DFT results

Formula & Space group & Method & Result \\
\hline
monoclinic C$_{8}$H$_{10}$K$_{2}$N$_{2}$Zn & C2/c, monoclinic & r2SCAN+rVV10 & second-order elastic constant C$_{11}$ 14.5 GPa; second-order elastic constant C$_{12}$ 6.6 GPa; second-order elastic constant C$_{13}$ 8.9 GPa; second-order elastic constant C$_{22}$ 18.0 GPa; second-order elastic constant C$_{23}$ 9.0 GPa; second-order elastic constant C$_{33}$ 18.1 GPa \\
Cu2SnP2 & P-3m1 & r²SCAN & second-order elastic constant C$_{11}$ 125 GPa; second-order elastic constant C$_{12}$ 86.3 GPa; second-order elastic constant C$_{13}$ 57.3 GPa; second-order elastic constant C$_{33}$ 171 GPa; second-order elastic constant C$_{44}$ 55.6 GPa; second-order elastic constant C$_{14}$ 5.1 GPa \\
rhombohedral Ga$_{2}$Zr$_{5}$C$_{3}$ & R$\bar{3}$m, rhombohedral & r²SCAN & second-order elastic constant C$_{11}$ 311 GPa; second-order elastic constant C$_{12}$ 77.6 GPa; second-order elastic constant C$_{13}$ 75.2 GPa; second-order elastic constant C$_{33}$ 249 GPa; second-order elastic constant C$_{44}$ 96.7 GPa; second-order elastic constant C$_{14}$ 0.5 GPa \\
monoclinic ordered Ta$_{0.5}$Nb$_{0.5}$Sb$_{2}$ & Cm, monoclinic & r²SCAN & second-order elastic constant C$_{44}$ 103 GPa; second-order elastic constant C$_{55}$ 74.0 GPa; second-order elastic constant C$_{66}$ 67.3 GPa; second-order elastic constant C$_{15}$ 5.3 GPa; second-order elastic constant C$_{25}$ 14.5 GPa; second-order elastic constant C$_{35}$ -10.4 GPa \\
orthorhombic NbAsTe & Immm, orthorhombic & r²SCAN & second-order elastic constant C$_{11}$ 136 GPa; second-order elastic constant C$_{12}$ 48.4 GPa; second-order elastic constant C$_{13}$ 82.9 GPa; second-order elastic constant C$_{22}$ 160 GPa; second-order elastic constant C$_{23}$ 61.9 GPa; second-order elastic constant C$_{33}$ 195 GPa \\
LaFeCoC2 & I-4m2 & r²SCAN & second-order elastic constant C$_{11}$ 352 GPa; second-order elastic constant C$_{12}$ 138 GPa; second-order elastic constant C$_{13}$ 98.5 GPa; second-order elastic constant C$_{33}$ 273 GPa; second-order elastic constant C$_{44}$ 66.8 GPa; second-order elastic constant C$_{66}$ 184 GPa \\
monoclinic La$_{2}$PN & P2/c, monoclinic & r²SCAN & second-order elastic constant C$_{46}$ 1.7 GPa \\
monoclinic Zn$_{11}$RhLa & C2/m, monoclinic & r²SCAN & second-order elastic constant C$_{44}$ 76.8 GPa; second-order elastic constant C$_{55}$ 46.8 GPa; second-order elastic constant C$_{66}$ 29.9 GPa; second-order elastic constant C$_{15}$ -0.1 GPa; second-order elastic constant C$_{25}$ -0.1 GPa; second-order elastic constant C$_{35}$ 6.7 GPa \\
tetragonal InRh$_{2}$Ta$_{2}$Sb & I$\bar{4}$2d, tetragonal & r²SCAN & second-order elastic constant C$_{11}$ 267 GPa; second-order elastic constant C$_{12}$ 133 GPa; second-order elastic constant C$_{13}$ 134 GPa; second-order elastic constant C$_{33}$ 265 GPa; second-order elastic constant C$_{44}$ 77.1 GPa; second-order elastic constant C$_{66}$ 77.8 GPa \\
HfRhAs & Pnma & r²SCAN & second-order elastic constant C$_{44}$ 82.8 GPa; second-order elastic constant C$_{55}$ 96.9 GPa; second-order elastic constant C$_{66}$ 103 GPa \\
monoclinic Sc$_{6}$As$_{2}$P$_{3}$Te & C2/m, monoclinic & r²SCAN & second-order elastic constant C$_{44}$ 84.7 GPa; second-order elastic constant C$_{55}$ 57.4 GPa; second-order elastic constant C$_{66}$ 53.9 GPa; second-order elastic constant C$_{15}$ 14.7 GPa; second-order elastic constant C$_{25}$ -8.0 GPa; second-order elastic constant C$_{35}$ -6.8 GPa \\
orthorhombic Zr$_{3}$CSb & Cmcm, orthorhombic & r²SCAN & second-order elastic constant C$_{44}$ 78.0 GPa; second-order elastic constant C$_{55}$ 102 GPa; second-order elastic constant C$_{66}$ 110 GPa \\
monoclinic CoSrSeO$_{6}$ & C2, monoclinic & r2SCAN+U & second-order elastic constant C$_{44}$ 46.1 GPa; second-order elastic constant C$_{55}$ 47.9 GPa; second-order elastic constant C$_{66}$ 75.6 GPa; second-order elastic constant C$_{15}$ 21.4 GPa; second-order elastic constant C$_{25}$ -22.1 GPa; second-order elastic constant C$_{35}$ 1.4 GPa \\
AgPd(CO3)2 & P-1 & r²SCAN & second-order elastic constant C$_{11}$ 196 GPa; second-order elastic constant C$_{12}$ 76.5 GPa; second-order elastic constant C$_{13}$ 70.2 GPa; second-order elastic constant C$_{22}$ 142 GPa; second-order elastic constant C$_{23}$ 65.2 GPa; second-order elastic constant C$_{33}$ 78.5 GPa \\
YCo2GeC & Cmcm & r²SCAN & second-order elastic constant C$_{44}$ 61.2 GPa; second-order elastic constant C$_{55}$ 115 GPa; second-order elastic constant C$_{66}$ 78.8 GPa \\
monoclinic ordered VSe$_{0.5}$S$_{1.5}$ & Pm, monoclinic & r2SCAN+rVV10 & second-order elastic constant C$_{11}$ 97.2 GPa; second-order elastic constant C$_{12}$ 49.5 GPa; second-order elastic constant C$_{13}$ 26.4 GPa; second-order elastic constant C$_{22}$ 138 GPa; second-order elastic constant C$_{23}$ 15.1 GPa; second-order elastic constant C$_{33}$ 38.1 GPa \\
tetragonal Cu$_{8}$Sb & I4/mmm, tetragonal & r²SCAN & second-order elastic constant C$_{11}$ 215 GPa; second-order elastic constant C$_{12}$ 85.6 GPa; second-order elastic constant C$_{13}$ 122 GPa; second-order elastic constant C$_{33}$ 183 GPa; second-order elastic constant C$_{44}$ 62.0 GPa; second-order elastic constant C$_{66}$ 16.0 GPa \\
monoclinic Rh$_{2}$Sr$_{5}$ & C2/c, monoclinic & r²SCAN & second-order elastic constant C$_{46}$ -0.7 GPa \\
triclinic C$_{3}$H$_{4}$KN$_{3}$OS$_{3}$ & P$\bar{1}$, triclinic & r2SCAN+rVV10 & second-order elastic constant C$_{45}$ -3.6 GPa; second-order elastic constant C$_{46}$ -0.1 GPa; second-order elastic constant C$_{56}$ 1.2 GPa \\
tetragonal Al$_{3}$AgAs$_{2}$Te$_{2}$ & P$\bar{4}$m2, tetragonal & r2SCAN+rVV10 & second-order elastic constant C$_{11}$ 108 GPa; second-order elastic constant C$_{12}$ 28.0 GPa; second-order elastic constant C$_{13}$ 49.0 GPa; second-order elastic constant C$_{33}$ 89.9 GPa; second-order elastic constant C$_{44}$ 26.0 GPa; second-order elastic constant C$_{66}$ 17.4 GPa \\
hexagonal Ni$_{6}$ScSi$_{4}$ & P$\bar{6}$m2, hexagonal & r²SCAN & second-order elastic constant C$_{11}$ 287 GPa; second-order elastic constant C$_{12}$ 155 GPa; second-order elastic constant C$_{13}$ 137 GPa; second-order elastic constant C$_{33}$ 300 GPa; second-order elastic constant C$_{44}$ 91.2 GPa \\
monoclinic ordered Mg$_{0.5}$Zn$_{0.5}$Ir & C2/m, monoclinic & r²SCAN & second-order elastic constant C$_{11}$ 334 GPa; second-order elastic constant C$_{12}$ 105 GPa; second-order elastic constant C$_{13}$ 125 GPa; second-order elastic constant C$_{22}$ 354 GPa; second-order elastic constant C$_{23}$ 117 GPa; second-order elastic constant C$_{33}$ 280 GPa \\
triclinic C$_{10}$H$_{8}$Cl$_{2}$CuN$_{2}$ & P$\bar{1}$, triclinic & r2SCAN+rVV10 & second-order elastic constant C$_{44}$ 7.0 GPa; second-order elastic constant C$_{55}$ 8.4 GPa; second-order elastic constant C$_{66}$ 5.1 GPa; second-order elastic constant C$_{14}$ 0.0 GPa; second-order elastic constant C$_{15}$ -1.6 GPa; second-order elastic constant C$_{16}$ 1.6 GPa \\
C6H20BGaO & P-1 & r2SCAN+rVV10 & second-order elastic constant C$_{11}$ 16.6 GPa; second-order elastic constant C$_{12}$ 6.6 GPa; second-order elastic constant C$_{13}$ 3.8 GPa; second-order elastic constant C$_{22}$ 18.3 GPa; second-order elastic constant C$_{23}$ 1.9 GPa; second-order elastic constant C$_{33}$ 17.0 GPa \\